DFT results

Q: What does HSE06 (relaxed in HSE06) give for interstitial O in amorphous In-Ga-Zn oxide (In:Ga:Zn = 1:1:2) (at a site where it rests at charge 0 as a peroxide ion, with O bonded to Zn at 1.96 Å, In at 2.16 Å, and O bonded to Zn at 2.00 Å, Zn at 2.25 Å) (remark: a learned potential made the glass; not checked against measurements, and a related check on crystals missed; one site in one model)?
A: The (0/-) charge transition level below the CBM is 0.38 eV, the (-/2-) charge transition level below the CBM is 1.32 eV, the (0/2-) charge transition level above the VBM is 1.75 eV, the (0/-) charge transition level above the VBM is 2.22 eV and the (-/2-) charge transition level above the VBM is 1.28 eV.

Task: estimate the rev-vdW-DF2 result for the reaction Ti(cyclo[CCHCHCHCH])* → Ti* + cyclo[CCHCHCHCH]* on Si-terminated TiSi(210) (axes b < c < a) (remark: this method missed its lab check).
Answer: intrinsic activation energy of the surface step, from the adsorbed reactant 1.66 eV

Q: What does rev-vdW-DF2//r2SCAN+rVV10 give for bis(ethylbenzene)molybdenum adsorbed on a full inhibitor layer of acetylacetone (enol) (bound by Hacac + OH* → C5H7O2* + H2O; 3.6 per nm²), less one molecule per cell, on amorphous Al₂O₃ surface bearing 7.2 OH groups per nm² (lateral cell area: 1.11 nm²) (remark: not checked against measurements; crowded by its periodic images; one patch of a glass that a learned potential made; the slab has a lower form)?
A: The molecular adsorption energy (negative if bound) is -0.65 eV.

Q: What does RPBE//rev-vdW-DF2 give for the loss of one Cl atom from adsorbed AlClI to the Al/Sc-terminated Al₃Sc(111) surface, leaving AlI* and Cl* (remark: this method puts whole depositions too far uphill)?
A: The reaction energy with each species adsorbed separately is -0.10 eV.

Task: estimate the ωB97M-V//r2SCAN+rVV10 result for Si(OEt)4 adsorbed on amorphous SiO2 with 4.1 OH per nm² (intact molecule, surface coverage 0.69 nm^-2) (remark: the same calculation in r2SCAN+rVV10 missed its lab check; one small patch, and a learned potential made the glass; the surface is metastable, as it has a lower form).
Answer: adsorption energy (negative if bound) -1.55 eV

Task: estimate the PBE0-D3(BJ)//ωB97X-D3(BJ) result for dissociative electron attachment to gas-phase XeF₄ yielding XeF₃⁻ + F (remark: not checked against measurements).
Answer: thermochemical reaction threshold ΔE(0 K) -1.85 eV

Q: What does PBEsol give for LuPdIn in #189 (remark: not checked against measurements)?
A: The electron-phonon interaction constant lambda is 0.500, the electron–phonon transport coupling parameter λ_tr for current along a is 0.493, the transport electron-phonon coupling constant λ_tr along c is 0.606 and the ω_log is 9.01 meV.

Q: What does RPBE//r2SCAN+rVV10 give for the reaction HCl(g) → Cl(surface) + 1/2 H2(g) on rearranged form of bare C54-TiSi2(001), after adsorbing 15.3 Cl per nm² (lateral cell area of 1.57 nm²) (remark: not checked against measurements; a rebuilt layer, which a real surface needn't reach)?
A: The mean reaction energy between zero coverage and this coverage is -0.70 eV.

Q: What does CCSD(T)//ωB97X-D3(BJ) give for the gas-phase dissociative ionization e⁻ + BH(NMe3) → BH⁺ + NMe3 + 2 e⁻ (remark: not checked against measurements; a ground state's spin is unsure)?
A: The thermochemical reaction threshold ΔE(0 K) is 10.84 eV.

Q: What does r2SCAN+rVV10 give for the reaction N-H* + N-SiH2(NEt2)* → (N)2SiH2* + HNEt2 (later ligand exchange; following N-H* + SiH2(NEt2)2 → N-SiH2(NEt2)* + HNEt2; the grafted Si is bonded to one NH of the surface) on β-Si₃N₄(0001) with mixed NH₂ (6.0 per nm²) and NH (6.0 per nm²) termination (1.50 nm² slab cell) (remark: this method missed its lab check on barriers)?
A: The ΔE‡ is 1.90 eV and the reverse barrier from the adsorbed products is 1.60 eV.

Task: estimate the rev-vdW-DF2 result for S adsorbed on Mo(110) (S at its most stable site, 1.8 atoms/nm²).
Answer: smallest of the three sulfur vibration frequencies in the rigid-lattice approximation 40 1/cm, S vibrational frequency (second highest of three modes, frozen lattice) 246 1/cm and ν_max(S) (highest of 3 modes, fixed host) 319 1/cm

Q: What does r2SCAN+rVV10 give for the reaction GeH4(g) → GeH3* + H* (dissociative adsorption) at the two atoms of one dimer (bare Si and bare Si) on clean strained-Si (001) surface (2×1, −3.0% in-plane strain) (2.22 nm² slab cell)?
A: The d(Ge–Si) at the TS (bond formed) is 2.93 Å, the d(H–Si) at the TS (bond formed) is 1.58 Å, the transition-state interatomic distance of the Ge–H bond broken in the reaction is 1.86 Å and the lower bound on the magnitude of the imaginary frequency at the transition state is 207 1/cm.

Task: estimate the ωB97X-D3(BJ) result for the gas-phase oxidative addition RhCl(PF3)2 + H2 → RhH2Cl(PF3)2.
Answer: r(H···H) in the product, broken bond 1.54 Å, Mayer BO of the ruptured H-H bond at the product geometry 0.10, r(Rh–H) for the bond formed in the product 1.53 Å, Mayer bond order of the new Rh-H bond in the product 0.85 and Hirshfeld (stockholder) charge of rhodium in the product 0.12 e

Task: estimate the PBEsol result for substitutional nickel on the ruthenium site (Ni_Ru) in RuSi in #221 (remark: not checked against measurements).
Answer: relative formation energy of Ni (most stable site = 0) under extreme Ru-rich conditions, at which a native defect forms at no energy cost 0.66 eV, relative formation energy of Ni (most stable site = 0) under extreme Si-rich conditions, at which a native defect forms at no energy cost 0.00 eV and defect formation energy relative to the lowest-energy Ni site, with chemical potentials halfway between their extremes 0.00 eV

Q: What does r2SCAN + T-matrix and Boltzmann transport give for substitutional potassium on the gallium site (K_Ga) in zinc-blende GaAs in #216 (defect charge -2, K in a relaxed off-site position, scattering by free carriers excluded, 1e20 defects per cm³) (remark: this method missed its lab check on dopants that give free carriers; the defect's scattering is probably a little low; rough, as an atom is too loosely held to be harmonic)?
A: The phonon thermal conductivity at 300 K with defect-induced force-constant changes but no mass difference is 15.3 W/m·K.

Q: What does HISS give for a vacant Si site near the boundary between SiO₂ and a Si(110) substrate (Si side of interface 1, 8.6 Å in, site bound to 4 Si) (remark: one site in one model; shallow levels aren't counted)?
A: The stable charge state at the Si VBM is 2 e and the thermodynamically stable charge state for E_F at the Si CBM is -2 e.

Q: What does r2SCAN+rVV10 give for a neutral Pb atom on Si's site in clean Si(001)-(2×1) (2.36 nm² slab cell) (remark: this method missed its lab check)?
A: The segregation energy to the first (top) atomic layer from the 9th (negative = energetically favored) is -1.75 eV, the E_seg(9→2), negative = favourable is -0.49 eV, the energy of the atom in the third layer between the dimer rows relative to the ninth layer is -0.43 eV, the ΔE_seg (L9 → L3, sub-dimer-row site), <0 favourable is -0.24 eV, the E_seg, 9th → 4th layer, between dimer rows (negative if favorable) is -0.33 eV and the segregation energy to the 4th atomic layer from the 9th, under a dimer row (negative = energetically favored) is 0.08 eV.

Task: estimate the r2SCAN+rVV10 result for wurtzite ZnO with Cd on 25% of the cation sites ((0001) film at +1% biaxial strain, one quasi-random Zn36Cd12O48 cell, single domain) (remark: not checked against measurements).
Answer: elastic stiffness coefficient c11 (Voigt notation) 186 GPa, elastic stiffness coefficient c12 (Voigt notation) 123 GPa, elastic stiffness coefficient c13 (Voigt notation) 109 GPa, elastic stiffness coefficient c33 (Voigt notation) 165 GPa and elastic stiffness coefficient c44 (Voigt notation) 32 GPa

Task: estimate the optB88-vdW//r2SCAN+rVV10 result for HfI4 adsorbed on a full inhibitor layer of 3-hexyne (bound by hexyne → C6H9* + ½ H2; 2.7 per nm²), less one molecule per cell, on clean copper (111) surface (lateral cell area: 1.48 nm²) (remark: not checked against measurements; the inhibitors move aside, over an unknown barrier).
Answer: molecular adsorption energy (negative if bound) -2.21 eV

Task: estimate the r2SCAN result for a Ga atom (neighbours O at 1.87, 1.87 and 1.88 Å; H at 1.57 Å; nearest metal Zn at 2.94 Å; 1.57 Å from the defect) at an O vacancy holding one H (charge -1; as H on metal; the missing O was bonded to 2 In and 1 Ga; nearest metals In at 1.9 Å, Ga at 1.9 Å, In at 2.1 Å, Zn at 3.9 Å and Zn at 3.9 Å) in low-density non-crystalline InGaZnO₄ (mass density 5.53 g/cm³) (remark: not checked against measurements; a learned potential made the glass; metals trap two of the electrons, and in HSE06 such forms are almost never as stable as charge +1; without the cell's charged background, about 0.2 eV higher per unit of positive charge; with the core hole its sign may differ).
Answer: Ga 1s XPS binding energy shift (initial-state approximation) referenced to the mean of all Ga sites in the defect-free film -0.03 eV and initial-state Ga 1s core-level shift (CLS) from the same atom's binding energy in the pristine structure -0.24 eV

Task: estimate the transition-state theory on ωB97M-V//r2SCAN+rVV10 result for the reaction H* + H* → H2(g) (recombinative desorption) at the two atoms of one dimer (Si-H and Ge-H) on otherwise chlorine-covered silicon (001)-(2×1) surface (2.36 nm² slab cell) (remark: r2SCAN+rVV10 missed its lab check on barriers; a higher saddle may lie on the way; other bonds change too; the surface rearranged as it relaxed).
Answer: log10 of k in 1/s for the activated step at a temperature of 400 °C -4.8, log10 of k in 1/s for the activated step at a temperature of 600 °C -0.6, log10 of k in 1/s for the activated step at a temperature of 800 °C 2.1 and log10 of k in 1/s for the activated step at a temperature of 1000 °C 3.9

Task: estimate the r2SCAN+rVV10 result for tungsten cluster (n = 5) on a bare monoclinic-phase HfO₂(1̄11) substrate (remark: this method missed its lab check; reactions weren't searched for, so a lower one may exist).
Answer: energy of the configuration with broken surface bonds relative to the lowest-energy intact one -0.05 eV

Task: estimate the r2SCAN result for B-doped ZnO (P63mc, 2.78% of Zn sites substituted, 1.2×10²¹ cm⁻³) (periodically repeated neutral dopants, lattice constants fixed at the undoped r2SCAN values) (remark: not checked against measurements).
Answer: SOC-induced change in E_F − E_CBM (undoped host, rigid-band approximation, same electron concentration) 0.001 eV

Task: estimate the harmonic transition-state theory on RPBE//rev-vdW-DF2 result for the reaction Ti(CH3)2Cp2* → Ti(cyclo[CCHCHCHCH])(CH3)2(Cp)* + H* on Al-terminated Al3Ti(110) (remark: it probably has a faster way to split; the reactant is unbound in this method, so this means little).
Answer: log10 of the rate constant of the forward reaction in s⁻¹ at 200 °C -3.0, log10 of the rate constant of the forward reaction in s⁻¹ at 300 °C -0.3 and log10 of the rate constant of the forward reaction in s⁻¹ at 400 °C 1.6

Q: What does LAK on r2SCAN geometries give for an O atom (neighbours Ga at 1.86 Å (which has 5 O), Zn at 2.01 Å (4 O), In at 2.19 Å (6 O), In at 2.52 Å (6 O); 2.33 Å from the defect) at interstitial H (charge 0; as H on metal; nearest metals Zn at 1.8 Å, In at 2.0 Å, In at 2.7 Å, Zn at 2.9 Å and Zn at 3.6 Å) in amorphous In-Ga-Zn oxide (In:Ga:Zn = 5:1:3) (remark: a learned potential made the glass; the structure isn't a minimum in HSE06; this form is never the stable one in HSE06)?
A: The s-projected atomic spin population (PAW sphere) is 0.004 electrons and the n_p↑ − n_p↓ within the atomic PAW sphere is 0.089 electrons.

Q: What does r2SCAN give for the vacancy–hydrogen complex (V_Si–Hᵢ) in 4H-SiC (4H polytype, charge -3, Cs symmetry, atom: the defect's H, with 1 C as neighbours) (remark: further local modes may be missing)?
A: The on-site force constant along the stiffest axis (all other atoms fixed) is 29.6 eV/Å², the self-force constant along the middle principal axis with the rest of the lattice frozen is 3.40 eV/Å², the lowest eigenvalue of the single-atom Hessian (all other atoms frozen) is 3.31 eV/Å² and the harmonic zero-point energy difference (H minus D) is 84 meV.

Q: What does ωB97M-V//ωB97X-D3(BJ) give for the electron-induced loss of a singly charged sulfur cation from gas-phase TaS₂ leaving neutral TaS and 2 free electrons (remark: not checked against measurements; a ground state's spin is unsure)?
A: The thermochemical reaction threshold ΔE(0 K) is 15.45 eV.

Q: What does optB88-vdW//rev-vdW-DF2 give for Zr(N(CH3)2)2 adsorbed on Si-terminated ZrSi2(021) (axes c < a < b) (remark: the same calculation in rev-vdW-DF2 missed its lab check)?
A: The ΔE_form (ref. Zr(s), CH₄(g), NH₃(g), H₂(g)) is 0.75 eV.

Q: What does r2SCAN+rVV10 give for one Ne atom in ZrO₂ glass (energetically preferred site in one glass model, centered 2.38 Å from the nearest atom of the unperturbed network, closest approach Ne–Zr at 2.52 Å, guest at rest) (remark: a learned potential made the glass)?
A: The Bader atomic charge Q(Ne) is -0.05 e, the largest atomic displacement u_max (glass atoms only) is 0.18 Å and the strain energy of the glass network is 0.06 eV.

Task: estimate the DD-RSH-CAM result for interstitial N in rutile GeO2 in P42/mnm (remark: a lower state may be missing; this method missed its lab check).
Answer: maximum stable charge state 1 e and lowest stable defect charge state -1 e

Q: What does DD-PBE0 give for interstitial O in amorphous In-Ga-Zn oxide (In:Ga:Zn = 1:4:1) (at a site where it rests at charge 0 as a peroxide ion, with O bonded to Ga at 2.06 Å, In at 2.26 Å, Zn at 2.29 Å, and O bonded to Ga at 1.97 Å, In at 2.17 Å, Fermi level at the conduction band minimum, against ½O2) (remark: a learned potential made the glass; not checked against measurements, and a related check on crystals missed; one site in one model)?
A: The ΔE_f (charge 0) is 1.17 eV and the ΔE_f (charge -2) is -2.10 eV.

Task: estimate the r2SCAN result for H interstitial in amorphous In-Ga-O (In:Ga = 1:5) (charge: -1, H–Ga bond: 1.62 Å, H–In bond: 2.02 Å, nearest O to H: 2.61 Å) (remark: a learned potential made the glass; this method's wavenumbers just missed their lab check).
Answer: highest harmonic vibrational frequency of H 1730 1/cm and net atomic charge of H from Bader analysis -0.44 e